When a surface O atom (bonded to Si, and to Al of the adsorbate; 0.6 Å below the adsorbate-free surface's top heavy atom; one of 2 alike) beside the adsorbed product of the step O-H* + O-AlMeCl* → (O)2AlCl* + CH4 (earlier: AlMe2Cl monomer binds at O-H and loses Me as CH4) on am-SiO₂ with a surface OH concentration of 4.1 per nm² (surface coverage 0.69 nm⁻²) is calculated with r2SCAN ΔSCF on r2SCAN+rVV10 geometries (remark: its lab check passed, but had no case like this; one small patch, and a learned potential made the glass; the surface is metastable, as it has a lower form; the product may have lower forms), the O 1s core-electron binding energy (CEBE) from the adsorbate-free substrate's vacuum level on a scale anchored to one measured line is 537.12 eV, the oxygen 1s core-electron binding energy shift (ΔCEBE) from the same level in the substrate is -1.09 eV, the initial-state contribution to the O 1s core-level shift relative to the substrate peak is -1.11 eV and the O 1s core-level shift from the substrate line (final-state part only) is 0.02 eV.